According to PET-OMat-S (machine-learned potential), a (001)-oriented surface of neptunium monoarsenide (NpAs) in Fm-3m, #225 (14.3 Å thin film) has a surface energy γ of 0.8 J/m^2. According to PBEsol, a (11-20)-oriented surface of ordered Cs0.5K0.5ZnAs in P-3m1, #164 (6.3 Å thin film) has a surface energy γ of 0.5 J/m^2. At the LDA level, a (110)-oriented surface of Heusler YAu2In in Fm-3m, #225 (4.9 Å thin film) (remark: doubtful: it includes the strain energy of another functional's geometry) shows a surface energy γ of 1.2 J/m^2. According to PBEsol, a (110)-oriented surface of MoRh in P4/mmm, #123 (5.8 Å thin film) has a surface energy γ of 3.3 J/m^2. According to LDA, the (010) surface of FeAsSe in P21/c (8.7 Å film) (remark: doubtful: it includes the strain energy of another functional's geometry) has a surface energy γ of 1.4 J/m^2. At the mBEEF level, the (110) surface of FrK2As in Fm-3m (8.8 Å film) (remark: doubtful: it includes the strain energy of another functional's geometry) shows a surface energy γ of 0.3 J/m^2. According to EAM (force field), a (001)-oriented surface of NiCu3 in Pmmn, #59 (17.2 Å thin film) has a surface energy γ of 2.2 J/m^2. According to LDA, a (001)-oriented surface of PdAg2 in I4/mmm, #139 (5.9 Å thin film) has a surface energy γ of 1.3 J/m^2. At the HSE06 level, the (010) surface of Ca3Zn4 in Immm (8.8 Å film) (remark: doubtful: it includes the strain energy of another functional's geometry) shows a surface energy γ of 0.8 J/m^2. At the rSCAN level, a (110)-oriented surface of ordered PbS0.2Se0.8 in I4/m, #87 (13.6 Å thin film) (remark: doubtful: it includes the strain energy of another functional's geometry) shows a surface energy γ of 0.3 J/m^2. According to r²SCAN+rVV10, a (100)-oriented surface of AgCd2AlO4 in I-42m, #121 (7.6 Å thin film) has a surface energy γ of 1.5 J/m^2. According to HSE12s, the (110) surface of Heusler NbCo2Al in Fm-3m (6.3 Å film) (remark: doubtful: it includes the strain energy of another functional's geometry) has a surface energy γ of 2.6 J/m^2.